When RhIrPt2 (space group Pmm2) is calculated with DFT (r2SCAN), the EFG asymmetry (Rh) is 0.74, the Vzz(Ir) is 2.40 ×10²¹ V/m², the EFG asymmetry (Ir) is 0.07, the Ir quadrupolar coupling constant CQ (absolute value) is 47.3 MHz and the frequency of the uppermost Ir NQR line is 23.6 MHz.
We ran DFT (r2SCAN) on Zr2Ta3Ir (space group P63/mmc) and found that its EFG asymmetry (Ta) is 0.71.
When CmFePO (space group P4/nmm) is calculated with DFT (r2SCAN), the EFG asymmetry (Fe) is 0.30 and the EFG asymmetry (P) is 0.39.
We ran r2SCAN+rVV10 on TlHgSbS3 (space group #11) and found that its EFG asymmetry (Tl) is 0.13, its Vzz(Hg) is 52.5 ×10²¹ V/m², its EFG asymmetry (Hg) is 0.15, its Hg quadrupolar coupling constant CQ (absolute value) is 491 MHz and its frequency of the uppermost Hg NQR line is 246 MHz.
We ran DFT (r2SCAN) on Fe3Ir (space group #166) and found that its EFG asymmetry (Fe) is 0.73, its Vzz(Ir) is -4.99 ×10²¹ V/m², its EFG asymmetry (Ir) is 0.00, its Ir quadrupolar coupling constant CQ (absolute value) is 98.4 MHz and its frequency of the uppermost Ir NQR line is 49.2 MHz.
We ran r2SCAN+U on AgFeO4 (space group #2) and found that its EFG asymmetry (Ag) is 0.61 and its EFG asymmetry (Fe) is 0.47.
We ran DFT (r2SCAN) on Ti2MnIr2AuGa2 (space group #25) and found that its EFG asymmetry (Mn) is 0.05, its Vzz(Au) is 14.6 ×10²¹ V/m² and its EFG asymmetry (Au) is 0.22.
When Sc2Ir5AlSi2 (space group #127) is calculated with DFT (r2SCAN), the EFG asymmetry (Si) is 0.18.
When MnPd4Pt (space group Cmmm) is calculated with DFT (r2SCAN), the EFG asymmetry (Mn) is 0.05, the Vzz(Pt) is 3.16 ×10²¹ V/m² and the EFG asymmetry (Pt) is 0.65.
We ran DFT (r2SCAN) on Mg2Zr3NiIr2Al (space group #38) and found that its EFG asymmetry (Al) is 0.14.
When Zr2TaIr3 (space group #71) is calculated with DFT (r2SCAN), the EFG asymmetry (Ta) is 0.23.
We ran DFT (r2SCAN) on ZrPd2Pt8 (space group C2/m) and found that its EFG asymmetry (Pd) is 0.15.
We ran r2SCAN+rVV10 on BaAuScTe2Se (space group #63) and found that its EFG asymmetry (Ba) is 0.17, its Vzz(Au) is -3.17 ×10²¹ V/m² and its EFG asymmetry (Au) is 0.35.
When VNiPt (space group #59) is calculated with DFT (r2SCAN), the EFG asymmetry (V) is 0.10.
We ran DFT (r2SCAN) on Y12Ni6Ag (space group #204) and found that its EFG asymmetry (Y) is 0.03.
We ran DFT (r2SCAN) on Ti2PdPt (space group #65) and found that its EFG asymmetry (Pd) is 0.21.
When Ni5RuPt6 (space group #71) is calculated with DFT (r2SCAN), the EFG asymmetry (Ru) is 0.26.
We ran DFT (r2SCAN) on Ni2Pd2Pt5 (space group C2/m) and found that its EFG asymmetry (Pd) is 0.37.
We ran DFT (r2SCAN) on Nb3MoIr4 (space group #47) and found that its EFG asymmetry (Mo) is 0.15 and its frequency of the uppermost Mo NQR line is 0.236 MHz.
When TaNiRuIr (space group #47) is calculated with DFT (r2SCAN), the EFG asymmetry (Ru) is 0.32.
We ran DFT (r2SCAN) on LaPtTl (space group #189) and found that its EFG asymmetry (La) is 0.40.
When Tl2HgReCl8 (space group #2) is calculated with r2SCAN+rVV10, the EFG asymmetry (Re) is 0.95.
When CrON (space group #12) is calculated with DFT (r2SCAN), the EFG asymmetry (Cr) is 0.20.
When GdIrIn (space group #189) is calculated with DFT (r2SCAN), the EFG asymmetry (Gd) is 0.01.
We ran DFT (r2SCAN) on Ca2Co2RhIr2B4 (space group #69) and found that its EFG asymmetry (Rh) is 0.50, its Vzz(Ir) is 24.0 ×10²¹ V/m² and its EFG asymmetry (Ir) is 0.17.
We ran DFT (r2SCAN) on La8S (space group P-62m) and found that its EFG asymmetry (S) is 0.00.
We ran DFT (r2SCAN) on RhAu5Zn6 (space group #71) and found that its EFG asymmetry (Rh) is 0.44.
We ran DFT (r2SCAN) on V2IrPt8 (space group #12) and found that its EFG asymmetry (V) is 0.32, its Vzz(Ir) is 3.44 ×10²¹ V/m² and its EFG asymmetry (Ir) is 0.14.
When the 193Ir Mössbauer spectrum of Ca3IrO6 (space group P21/c) is calculated with DFT (r2SCAN), the EFG asymmetry (Ir) is 0.66.
We ran DFT (r2SCAN) on SrCoIrAs2 (space group #119) and found that its EFG asymmetry (As) is 0.78.
We ran DFT (r2SCAN) on LaEuPt2Ge4 (space group Amm2) and found that its EFG asymmetry (Eu) is 0.40.
We ran DFT (r2SCAN) on Ba2Pt2Ge (space group C2/c) and found that its EFG asymmetry (Ge) is 0.01.